{"formula": "surface Al(CH3)3 splitting into Al(CH3)2 and CH3, all adsorbed, on Al/Co-terminated CoAl(110) precovered with 6.6 CO per nm²", "case": "supercell area of 0.91 nm²", "xc": "rev-vdW-DF2", "remark": "this method missed its lab check on clean surfaces' barriers; an adsorbed state may be short-lived; the layer rearranges into a higher form than its reference, and a lower one may exist; no saddle, as the path falls straight to the products; DFT didn't follow the whole path; the top lies below the separated reactants or products", "proposed-path barrier height above the adsorbed initial state [eV]": -0.02}
{"formula": "ring cleavage of surface-bound cyclo[C(CH3)(O)CHCHCHCH] to give the open-chain species CH3C(O)CHCHCHCH* on Pt(111)", "xc": "RPBE//rev-vdW-DF2", "intrinsic activation energy of the surface step, from the adsorbed reactant [eV]": 0.83}
{"formula": "amorphous Ga-Zn oxide (Ga:Zn = 5:1)", "case": "Zn atom (bonded to 4 O; 3.07 Å from the defect) at interstitial H (charge -1; as H on metal; nearest metals Ga at 1.6 Å, Zn at 2.0 Å, Ga at 3.1 Å, Zn at 3.1 Å and Zn at 3.2 Å)", "xc": "r²SCAN", "remark": "such values missed their lab check; a learned potential made the glass; usually not the lowest form at this charge; includes a lasting rearrangement of the glass", "electric quadrupole interaction constant C_Q(⁶⁷Zn) [MHz]": 24.0, "EFG asymmetry parameter η": 0.51}
{"formula": "monoclinic HfO2", "case": "S_{O}–H_{i}, oxygen site having 3 hafnium neighbours, mean distance 2.08 Å, excess of spin-up over spin-down worth 0 μB at charge +1 and 1 μB at charge 0", "xc": "HISS", "remark": "one charge is never the lowest (negative U); from an extrapolated curve; such values missed their lab check", "ΔE_rel at q = 0, initial geometry q = +1 [eV]": 0.88, "Huang–Rhys S of the final charge state 0 after a vertical transition at the geometry of charge state +1": 24}